{"formula": "delta-uranium trioxide", "xc": "r²SCAN shifted to the HSE06 gap + SOC", "refractive index at long wavelengths": 2.18, "electronic permittivity": 4.74, "refractive index at 589 nm": 2.28, "onset of direct absorption at 1 per μm [eV]": 3.46, "calculated onset above band gap [eV]": 1.06, "onset of direct absorption at 10 per μm [eV]": 3.76}
{"formula": "Sc4InGaC2", "sg": "P-6m2", "xc": "DFT (r2SCAN)", "plasma frequency [eV]": 4.07, "rms Fermi velocity [×10⁵ m/s]": 5.67, "resistivity times mean free path [×10⁻¹⁶ Ω m²]": 23.0, "lowest plasma frequency [eV]": 0.38, "highest plasma frequency [eV]": 4.98, "resistivity times mean free path along best axis [×10⁻¹⁶ Ω m²]": 15.4}
{"formula": "Fr2Pd3Po4", "sg": "Fmmm, orthorhombic", "xc": "r²SCAN+rVV10", "energy above hull [meV/atom]": 0.0, "density [g/cm³]": 8.40, "formation energy with spin-orbit coupling [eV/atom]": -0.484}
{"formula": "Ti4Mn2Si5 (titanium manganese silicide)", "sg": "Ibam, orthorhombic", "xc": "DFT (r2SCAN)", "largest spin moment within a sphere [μB]": 2.35, "best other order less best altermagnet [meV per magnetic atom]": -315}
{"formula": "ScZnGe", "sg": "Pnma", "xc": "DFT (r2SCAN)", "formation energy [eV/atom]": -0.60}
{"formula": "intermetallic Zr2Pt9Ag", "sg": "P4/mmm, tetragonal", "xc": "DFT (r2SCAN)", "interband ε2 (3 eV)": 17, "interband ε2 (5 eV)": 8.8}
{"formula": "CaPbCr2O8", "sg": "P-3m1", "xc": "DFT (r2SCAN)", "hole mass (in the ab plane) [m_e]": 4.0, "hole mass (along c) [m_e]": 1.7}
{"formula": "Li2TlSb (lithium thallium antimonide)", "sg": "Fm-3m, cubic", "xc": "r²SCAN shifted to the HSE06 gap", "direct absorption at 589 nm [per μm]": 120, "efficiency of an ideal solar cell 0.5 μm thick by direct absorption [%]": 14.2}
{"formula": "TiSn(PO4)2", "sg": "P2_1/m, monoclinic", "xc": "DFT (r2SCAN)", "energy above hull [meV/atom]": 73, "cohesive energy [eV/atom]": 5.55, "density [g/cm³]": 3.67, "formation energy with spin-orbit coupling [eV/atom]": -2.428}
{"formula": "Co2As2O5", "sg": "P-1, triclinic", "xc": "hybrid DFT (HSE06)", "sizes of the largest moments within atomic spheres (Co) [μB]": 2.62}
{"formula": "Ba7Sc(BO3)6", "sg": "R-3, rhombohedral", "xc": "DFT (r2SCAN)", "volume [Å³/atom]": 15.0}
{"formula": "NaGaCl2F2", "sg": "Cmcm, orthorhombic", "xc": "r²SCAN shifted to the HSE06 gap", "onset of direct absorption at 1 per μm [eV]": 6.11, "calculated onset above band gap [eV]": 0.45, "onset of direct absorption at 10 per μm [eV]": 6.97, "direct absorption at 589 nm [per μm]": 0.00, "efficiency of an ideal solar cell 0.5 μm thick by direct absorption [%]": 0.0}